vdW-DF-cx gives NiRh₂MgC (P4/mmm, no. 123) a formation energy of -0.24 eV/atom.